First-principles data

[GGA-PBEsol] Zn2CaO3 (P3m1), at 6 GPa (remark: without LO-TO splitting): highest zone-center phonon = 618 cm-1
[GGA-PBEsol] GaV (Cmcm) (remark: without LO-TO splitting): highest zone-center phonon = 315 cm-1
[PET-OMAD-S (machine-learned potential)] Pb3Hg5Se8 (P3m1) (remark: without LO-TO splitting): highest zone-center phonon = 174 cm-1
[EAM (force field)] Ni3Pt3Co2 (Cm) (remark: without LO-TO splitting): highest zone-center phonon = 287 cm-1
[GGA-PBEsol] SrLa2SnO6 (R-3) (remark: without LO-TO splitting): highest zone-center phonon = 604 cm-1
[PET-OMat-S (machine-learned potential)] MgPb5Se6 (C2/m) (remark: without LO-TO splitting): highest zone-center phonon = 166 cm-1
[r²SCAN] BiLaCa2O6 (R-3) (remark: without LO-TO splitting): highest zone-center phonon = 620 cm-1
[PET-MAD-S 1.6 (machine-learned potential)] Ba2N6BrF (Pm) (remark: without LO-TO splitting): highest zone-center phonon = 2149 cm-1
[PET-OMat-S (machine-learned potential)] Mo6W5Nb (Immm) (remark: without LO-TO splitting): highest zone-center phonon = 259 cm-1
[SevenNet-0+D3(BJ) (machine-learned potential)] C12H10Cl2CdN2O4 (P-1) (remark: without LO-TO splitting): highest zone-center phonon = 3220 cm-1
[SevenNet-0 (machine-learned potential)] Fe2GaC (P63/mmc) (remark: not the ground state; without LO-TO splitting): highest zone-center phonon = 517 cm-1
[rigid-ion Morse (force field)] Zr3Ca2O8 (C2/m) (remark: without LO-TO splitting): highest zone-center phonon = 782 cm-1
[HSE06+D3] CFN (Pmmn), at 1.5 GPa (remark: without LO-TO splitting): highest zone-center phonon = 2469 cm-1
[r²SCAN] Cd4SeSTe2 (Aem2) (remark: without LO-TO splitting): highest zone-center phonon = 259 cm-1
[PET-OMat-S (machine-learned potential)] NiScO3 (Pnma) (remark: without LO-TO splitting): highest zone-center phonon = 597 cm-1
[SevenNet-l3i5 (machine-learned potential)] FeNiF6 (R-3) (remark: without LO-TO splitting): highest zone-center phonon = 433 cm-1